Calculated properties

| Crystal | Space group | System | Method | Quadrupole coupling eQVzz/h of ⁷³Ge [MHz] | Field-gradient asymmetry η | Net spin on the atom (in its Voronoi cell) [electrons] | Net s spin on the atom (in its PAW sphere) [electrons] | Net p spin on the atom (in its PAW sphere) [electrons] | Net d spin on the atom (in its PAW sphere) [electrons] |
|---|---|---|---|---|---|---|---|---|---|
| rutile germanium oxide | #136 | N_O–N_O, charge -1, spin 1/2, about C1 symmetry, nucleus: Ge with 5 O at 1.89 to 1.90 Å and 1 N at 1.92 Å, 1.92 Å from the atom with the most spin | HSE06 | -16.9 | 0.59 | -0.006 | -0.005 | -0.009 | 0.001 |